Simulation summary

HSE06 on r²SCAN geometries gives an In atom (bonded to 5 O; to 6 O without the defect; 3.68 Å from the defect) at an O vacancy holding one H (charge -1; as H on metal; the missing O was bonded to 2 In and 2 Zn; nearest metals Zn at 1.9 Å, In at 2.0 Å, In at 2.5 Å, Zn at 2.8 Å and In at 3.5 Å) in amorphous InGaZnO4 (cooled at 270 K/ps) (remark: such values missed their lab check, which had only other elements; a learned potential made the glass; metals trap two of the electrons, and in HSE06 such forms are almost never as stable as charge +1; includes a lasting rearrangement of the glass; the sign means little, as η is near 1) a ¹¹⁵In C_Q of 215 MHz.